Simulation summary

Crystal & Space group & System & Theory & Remark & Result \\
\hline
anatase TiO2 (I41/amd) with Ta on 1.56% of the Ti sites (4.6×10²⁰ cm⁻³) & - & periodic array of neutral dopants, at the undoped r2SCAN lattice, no spin-orbit coupling & TASK on r²SCAN geometries & not checked against measurements & n/ND 1 \\
beta-silicon nitride & - & Tc incorporated on the Si sublattice, charge -2, spin 1/2, about C1 symmetry, nucleus: Si with 4 N at 1.64 to 1.77 Å, 2.94 Å from the atom with the most spin & HSE06 hybrid DFT & the isotropic part lacks core polarization & smallest-magnitude principal value of the ²⁹Si hyperfine tensor -15.8 MHz; intermediate-magnitude principal value of the ²⁹Si hyperfine tensor -16.5 MHz; largest-magnitude principal component of A(²⁹Si) -20.1 MHz \\
PZT 50/50 & R3m & Pt incorporated on the Pb sublattice, 3a site, CN = 9 (O), d_avg = 2.77 Å & r2SCAN meta-GGA & - & nearest-neighbour Pt–O distance, charge state +4 1.94 Å; off-center displacement of Pt (charge state +4) 1.60 Å; nearest-neighbour Pt–O distance, charge state +3 1.94 Å; off-center displacement of Pt (charge state +3) 1.68 Å; nearest-neighbour Pt–O distance, charge state +2 2.02 Å; off-center displacement of Pt (charge state +2) 1.90 Å \\
beta-gallia & C2/m & Sn incorporated on the Ga sublattice paired with Mg incorporated on the Ga sublattice, global-minimum configuration found for each charge state & DD-r²SCAN & not checked against measurements & (1+/0) thermodynamic transition level above the valence band edge 1.26 eV; rate of change with pressure of ET − EV for the (+1/0) level -8 meV/GPa; pressure coefficient of the (+1/0) transition level relative to the conduction band, as depth below the CBM 53 meV/GPa \\
oxidation of the In–As bond in the InAs cluster model In(OH)2(H2O)-AsH2 by H2O2 in aqueous solution & - & 2 additional explicit water molecules, 1 M etchant, stepwise oxidation & ωB97M-V/C-PCM//B3LYP-D4 & this method missed its lab check; probably too high, as this functional overestimates saddles with a long O-O bond; includes the metal's uptake of water; the metal may hold too few waters & Gibbs free energy of TS2 (As–O bond formation, In–As and O–O bond cleavage, H transfer) relative to the separated reactants at 25 °C 103.0 kJ mol⁻¹ \\
lead(II) selenide & Fm-3m & decohesion between adjacent (111) planes, complementary Se- and Pb-terminated surfaces, initial interplanar distance 1.78 Å at the cleavage plane & r2SCAN meta-GGA & may depend on the slab's thickness & rigid separation energy in the large-separation limit 2.653 J/m² \\
bilayer of ZrSSe (S-Zr-Se from the bottom) on GaSe midway between AbbA BcA and AbbA CaB stacking & - & atomic planes listed from the bottom, A/B/C for anions, layers strained to share one in-plane unit cell & optB86b-vdW & not checked against measurements; sensitive to the choice of valence shells & energy difference from the AbbA BcA-stacked bilayer 20.07 meV per unit cell; vertical distance between the nearest atomic planes of adjacent layers 3.203 Å \\
non-crystalline In-Ga oxide of metal composition In:Ga = 3:1 & - & Ga atom (neighbours O at 1.78, 1.83, 1.84 and 1.93 Å; nearest metal In at 3.02 Å), no defects, quench #6 & r²SCAN ΔSCF & not checked against measurements; a learned potential made the glass & Ga 2p XPS binding energy shift vs. the mean over Ga atoms in the defect-free film 0.00 eV \\
MgZn3Se4 & P-43m & interstitial Mo, an ordered alloy & r2SCAN meta-GGA & - & Bader charge of the Mo atom in charge state +3 1.15 e; Bader charge of the Mo atom in charge state +2 0.85 e; Bader charge of the Mo atom in charge state +1 0.59 e \\
diamond cubic silicon & Fd-3m & vanadium in an interstitial position paired with Au at a substitutional site, M_tot = 2 μ_B at q = 0, M_tot = 3 μ_B at q = -1 & HISS & such values missed their lab check & emission linewidth at 0 K for electron capture by the 0 charge state 0.12 eV; full width at half maximum of the emission band at 0 K for hole capture at charge -1 0.12 eV \\
fluorinated (-111)-oriented slab of monoclinic HfO2 with 18.3 × 10¹⁴ fluorine atoms per cm² & - & reaction Hf* + 4 F* + 2 CO(g) → Hf vacancy + HfF4(CO)2(g) at a top Hf atom (originally bonded to 6 F; already out on the surface, 6.3 Å from its lattice site), 1.31 nm² supercell with the surface rebuilt & ωB97M-V//r²SCAN+rVV10 & not checked against measurements; the surface has many rebuilt forms, and lower ones may exist; the surface is metastable, as it has a lower form & net reaction energy per atom removed 2.03 eV \\
one additional F atom incorporated in an amorphous Ru80P20 matrix & - & averaged over structural models, ZPE neglected & RPBE on rescaled r²SCAN geometries & not checked against measurements; a most stable site has a host atom moved to another place, and a lower one may have been missed; a learned potential made the glass & E_sol (most stable site, per atom, vs. F2 gas) -0.32 eV \\
hafnon (hafnium orthosilicate) & - & H in an interstitial position paired with Ti incorporated on the Hf sublattice, charge state 0, total spin 1/2, approximate point group C1 & r²SCAN on HSE06 geometries & - & total net spin on hydrogen atoms 0.01 electrons; total net spin on hafnium atoms 0.00 electrons; total net spin on oxygen atoms 0.06 electrons; total net spin on silicon atoms 0.01 electrons; total net spin on titanium atoms 0.92 electrons \\
breakdown of CHCCCC already adsorbed on Al/Ru-terminated RuAl(110) into CHCCC* and adsorbed C & - & - & r²SCAN+rVV10//rev-vdW-DF2 & not checked against measurements; the slab's lower magnetic state isn't used & energy change of the surface reaction, each species adsorbed on its own -0.52 eV \\
gas-phase EI fragmentation pathway HfCl3(NCO) + e⁻ → [HfCl3]⁺ + NCO + 2e⁻ & - & - & CCSD(T)//ωB97X-D3(BJ) & not checked against measurements & thermochemical threshold at 0 K 13.25 eV \\
hydroxylated alpha-Al2O3 (0001) carrying 15.3 × 10¹⁴ bridging OH/cm² & - & band of the torsion of CH3 bonded to Si (mixed with the skeletal bend at OH bonded to two Al; skeletal bend at Al bonded to six O; 4 modes per cell) at the reacting site before the step O-SiMe3* + Al2Me6 → O-Al2Me5* + SiMe4 (earlier: SiMe3(NMe2) binds at O-H and loses NMe2 as HNMe2), 1.4 nm² per periodic cell & GGA-PBEsol & such values missed their lab check in r2SCAN+rVV10; less sure, as it couples to atoms that were held & intensity-weighted mean harmonic frequency 328 1/cm \\
aminated monoclinic HfO2(001), with 3.8 bridging NH2 and 3.8 bridging OH per nm² & - & surface N atom (bonded to 2 H and Hf, and to Sn of the adsorbate; 0.5 Å above the adsorbate-free surface's top heavy atom) beside reacted Sn(NMe2)4 (turned into C8H25N4Sn (with H from the slab, on Hf and N)), coverage 0.95 per nm² & PBEsol ΔSCF on r²SCAN+rVV10 geometries & its lab check passed, but had no case like this; the surface is metastable, as it has a lower form; other products may be lower & binding energy Eb of the nitrogen 1s level with respect to the vacuum level of the surface without adsorbates (calibrated to one measured line) 402.48 eV \\
elementary step SiH3CH3* → CH3* + SiH3* on the Si-terminated C54-TiSi2(111) slab bearing 17.6 Ti per nm² & - & slab cell with a surface area of 1.36 nm² & optB88-vdW//rev-vdW-DF2 & the same calculation in rev-vdW-DF2 missed its lab check on clean surfaces' barriers; the program warned about an electronic state; an adsorbed state may be short-lived; the barrier may be far too high, as the path may not begin at the reactant's lowest pose; the path may rise further; only an estimate, as no saddle converged; further bonds break past the saddle & reverse Ea relative to isolated adsorbed products 2.11 eV \\
Mg-substituted BP (F-43m, B-site dopant fraction 6.25%, dopant concentration 2.7×10²¹ cm⁻³) & - & periodically repeated neutral dopants, lattice constants fixed at the undoped r2SCAN values, no SOC & TASK on r²SCAN geometries & not checked against measurements; one dopant per cell can't show mixed charge states & number of valence-band holes per acceptor 1 \\
Zr-substituted cubic SrTiO3 (Pm-3m) ([Zr] = 1.0×10²¹ cm⁻³, 6.25% of Ti sites) & - & periodically repeated neutral dopants, lattice constants fixed at the undoped r2SCAN values, no SOC & HSE06 on r²SCAN geometries & this method missed its lab check; forms that distort the whole host were lower & calculated doping-induced band gap change between the host-like band edges 0.073 eV \\
CaO & Fm-3m & cleavage on the (100) plane, cut between atomic planes 2.40 Å apart, with Ca and O outermost on both sides & r2SCAN meta-GGA & on a k-mesh that may miss the band edges & calculated Eg (rigid opening δ = 1.4 Å) 3.79 eV; calculated Eg (rigid opening δ = 1.9 Å) 3.39 eV; calculated Eg (rigid opening δ = 2.6 Å) 3.11 eV; calculated Eg (rigid opening δ = 3.6 Å) 3.04 eV \\
α-cristobalite SiO2(101) with 4.9 single silanols per nm² & - & C atom (in C3H9ClSbSiTe; bonded to 3 H and Si; one of 3 alike) of the adsorbed product of the step O-SbCl2* + Te(SiMe3)2 → O-SbCl(Te(SiMe3))* + SiMe3Cl (earlier: SbCl3 binds at O-H and loses Cl as HCl), coverage 0.61 per nm² & r²SCAN+rVV10 & the product may have lower forms & d(C–H) 1.09 Å; d(C–Si) 1.86 Å; height h above the top non-H atom of the adsorbate-free slab 4.3 Å \\
oxygen-vacancy complex with 2 fluorine atoms near the interface of Al2O3-capped 4H-SiC(0001) & - & 0.8 Å deep in amorphous Al2O3 measured from interface 1, Al2O3 on the (0001) Si face of 4H-SiC & r2SCAN meta-GGA & one site in one model; includes a wider rearrangement of the stack; not checked against measurements & energy of the passivation reaction with atoms taken from or returned to F2 molecules, for a Fermi level in the middle of the 4H-SiC band gap (negative when exothermic) -9.58 eV; passivation reaction energy (negative if exothermic) from 2 HF, releasing H2 (Fermi level at mid-gap of 4H-SiC) -3.94 eV \\
non-crystalline Ga-Zn oxide of metal composition Ga:Zn = 1:1 & - & 12 non-hydroxyl O atoms (those within 4 Å of the defect) at interstitial H (charge -1; as a hydroxyl; nearest metals Zn at 2.4 Å, Ga at 2.5 Å, Ga at 2.6 Å, Zn at 2.6 Å and Ga at 2.9 Å) & r2SCAN meta-GGA & not checked against measurements; a learned potential made the glass; metals trap two of the electrons; without the cell's charged background, about 0.2 eV higher per unit of positive charge & site-averaged initial-state O 1s CLBE shift relative to the same sites without the defect -0.01 eV \\